Computed values

With ωB97X-D3(BJ), we obtain for the gas-phase ligand-exchange reaction PtF6 + SiCl4 → PtClF5 + SiCl3F a Pt-F distance (reacting bond in the first reactant) of 1.82 Å, a Pt-F Mayer bond order (reacting bond in the first reactant) of 0.93, a Hirshfeld charge on the Pt in the first reactant of 1.05 e, a Si-Cl distance (reacting bond in the second reactant) of 2.02 Å, a Si-Cl Mayer bond order (reacting bond in the second reactant) of 1.25 and a Hirshfeld charge on the Si in the second reactant of 0.34 e.

With ωB97X-D3(BJ), we obtain for the gas-phase ligand exchange Pt(CH3)F5 + Al(CH3)3 → Pt(CH3)2F4 + Al(CH3)2F (remark: a species has a lower, rearranged form; a species is a high-lying triplet, not what would really form) a Pt-F distance (reacting bond in the first reactant) of 1.98 Å, a Pt-F Mayer bond order (reacting bond in the first reactant) of 0.68 and a Hirshfeld charge on the Pt in the first reactant of 0.90 e.

Calculations on the product-side complex on the gas-phase ligand-exchange pathway from PtF6 + In(CH3)3 to Pt(CH3)F5 + In(CH3)2F (triplet multiplicity) with ωB97X-D3(BJ) yield a Pt-F distance (bond that the reaction breaks) of 4.61 Å, a Pt-F Mayer bond order (bond that the reaction breaks) of 0.00, a In-C distance (bond that the reaction breaks) of 4.30 Å, a In-C Mayer bond order (bond that the reaction breaks) of 0.00, a Pt-C distance (bond that the reaction forms) of 1.99 Å and a Pt-C Mayer bond order (bond that the reaction forms) of 0.99.